{"formula": "O diffusion along the coincidence interface of Ir(111) with O-terminated α-quartz SiO2(0001)", "case": "matched at 13:4 surface cells, rotated by 13.9°, SiO2 strained by -0.4% and -0.4%", "xc": "PBEsol", "remark": "the same calculation in r2SCAN missed its lab check; an idealized interface; metastable, as the host can rebuild around the defect", "interstitial O energy relative to the most stable O site there [eV]": 0.00}